When N on Si's site with added H near the interface of SiO2 on Si(001) (model 3) (0.8 Å into the amorphous SiO2 from interface 1) is calculated with HISS (remark: one site in one model; one charge is only metastable; the passivant doesn't stay bonded at the defect; its depth differs with its charge; the same calculation in HSE06 missed its lab check), the (+2/0) charge transition level above the Si VBM is -0.73 eV and the (+1/0) charge transition level above the Si VBM is -1.61 eV. When an N vacancy with added F near the interface of Si3N4 on Si(001) (3.7 Å into the amorphous Si3N4 from interface 1) is calculated with HISS (remark: one site in one model; one charge is only metastable; the same calculation in HSE06 missed its lab check), the (+1/0) charge transition level above the Si VBM is -0.49 eV. We ran hybrid DFT (HSE06) on the O interstitial near the interfaces of a Hf0.5Zr0.5O2/SiO2/Si(001) gate stack (0.1 Å into the amorphous Hf0.5Zr0.5O2 from interface 2, the first interface of SiO2 with Hf0.5Zr0.5O2, bonded to 1 Si + 2 Zr at charge 0, bonded to 1 Si + 2 Zr at charge -2) (remark: one site in one model; one charge is only metastable; the defect moves or rebonds away from this site; its depth differs with its charge; this method missed its lab check) and found that its (0/-2) charge transition level above the Si VBM is -1.54 eV, its EC − Et (0/-2, Si) is 2.67 eV, its Et − Ev (0/-2), a-SiO2 is 1.93 eV, its separation between the amorphous SiO2 conduction-band edge and the 0/-2 trap level, EC − Et is 5.54 eV, its Et − Ev (0/-2), a-Hf0.5Zr0.5O2 is 1.56 eV and its separation between the amorphous Hf0.5Zr0.5O2 conduction-band edge and the 0/-2 trap level, EC − Et is 3.75 eV. When B_Si at a Si dangling-bond site backed by three Si atoms near the Si(001)/Si2N2O interface (1.0 Å deep in Si, measured from interface 2) is calculated with DFT (r2SCAN) (remark: one site in one model; the same calculation in HSE06 missed its lab check), the (0/-1) charge transition level above the Si VBM is 0.55 eV. We ran hybrid DFT (HSE06) on an O vacancy near the interface of HfO2/SiO2 on Si(110) (1.9 Å into the amorphous SiO2 from interface 1, the upper (110) face of Si against SiO2, at a site bonded to 2 Si) (remark: one site in one model; a metastable level; a nearby site is lower; a lower state of another sort isn't counted; the defect moves or rebonds away from this site; not converged with the cell's size; this method missed its lab check) and found that its (+2/+1) charge transition level above the Si VBM is 0.48 eV, its EC − Et (+2/+1, Si) is 0.64 eV, its Et − Ev (+2/+1), a-SiO2 is 4.09 eV, its separation between the amorphous SiO2 conduction-band edge and the +2/+1 trap level, EC − Et is 3.39 eV, its Et − Ev (+2/+1), a-HfO2 is 3.34 eV and its separation between the amorphous HfO2 conduction-band edge and the +2/+1 trap level, EC − Et is 2.22 eV. We ran hybrid DFT (HSE06) on interstitial O near the Si(001)/HfO2 interface (0.9 Å into the amorphous HfO2 from interface 2, the lower (001) face of Si against HfO2, bonded to 1 Hf + 1 Si at charge 0, bonded to 1 Hf + 1 Si at charge -2) (remark: one site in one model; one charge is only metastable; the glass itself may hold the carrier; the defect moves or rebonds away from this site; this method missed its lab check) and found that its (0/-2) charge transition level above the Si VBM is 1.73 eV, its EC − Et (0/-2, Si) is -0.60 eV, its Et − Ev (0/-2), a-HfO2 is 4.57 eV and its separation between the amorphous HfO2 conduction-band edge and the 0/-2 trap level, EC − Et is 0.99 eV. When a silicon vacancy close to the Si(001)/Si4O5N2 interface (site with 4 bonded Si neighbours, 7.7 Å into Si from interface 1) is calculated with DFT (r2SCAN) (remark: one site in one model; a broken-symmetry spin state; the same calculation in HSE06 missed its lab check), the (0/-1) charge transition level above the Si VBM is 0.51 eV. We ran hybrid DFT (HSE06) on the H interstitial near the interfaces of a ZrO2/SiO2/Si(001) gate stack (0.7 Å into the amorphous SiO2 from interface 1, the upper (001) face of Si against SiO2, bonded to 2 Si at charge +1, bonded to 1 Zr at charge -1) (remark: one site in one model; its depth differs with its charge; this method missed its lab check) and found that its (+1/-1) charge transition level above the Si VBM is 0.13 eV, its EC − Et (+1/-1, Si) is 0.99 eV, its Et − Ev (+1/-1), a-SiO2 is 4.04 eV, its separation between the amorphous SiO2 conduction-band edge and the +1/-1 trap level, EC − Et is 3.43 eV, its Et − Ev (+1/-1), a-ZrO2 is 3.22 eV and its separation between the amorphous ZrO2 conduction-band edge and the +1/-1 trap level, EC − Et is 1.84 eV. We ran DFT (r2SCAN) on interstitial H near the interface of Al2O3 on Si(001) (7.9 Å into the Si from interface 2, the lower (001) face of Si against Al2O3, bonded to 2 Si at charge +1, bonded to 1 Si at charge -1) (remark: one site in one model; a metastable level in HSE06; the same calculation in HSE06 missed its lab check) and found that its (0/-1) charge transition level above the Si VBM is 0.54 eV.